1. lanthanum trialuminide in Pm-3m, #221: HSE (remark: doubtful: it includes the strain energy of another functional's geometry) energy relative to the P63/mmc structure 164.2 meV/atom
2. C1 Ge1 V2 in R3m, #160: LDA (VWN) (remark: doubtful: it includes the strain energy of another functional's geometry) energy relative to the P63/mmc structure 27.41 meV/atom
3. MgO in F-43m: RPA@r2SCAN energy relative to the P63/mmc structure 88.83 meV/atom
4. Hf2 N2 S1 in P-3m1, #164: PET-MAD-S 1.6 (machine-learned potential) energy relative to the P63/mmc structure 1.15 meV/atom
5. Sc2TeSe in R3m: PBEsol+SOC (remark: doubtful: it includes the strain energy of another functional's geometry) energy relative to the P63/mmc structure 35.36 meV/atom
6. Cu1 Sn1 in P6/mmm, #191: HSE (remark: doubtful: it includes the strain energy of another functional's geometry) energy relative to the P63/mmc structure 77.37 meV/atom
7. Ru3 W1 in Pm-3m, #221: DFT-LDA (remark: doubtful: it includes the strain energy of another functional's geometry) energy relative to the P63/mmc structure 45.50 meV/atom
8. boron nitride in P-6m2, #187: GFN1-xTB (tight binding) energy relative to the P63/mmc structure -0.13 meV/atom
9. Al3 Rh1 in Cmcm, #63: HSE (remark: doubtful: it includes the strain energy of another functional's geometry) energy relative to the P63/mmc structure 8.45 meV/atom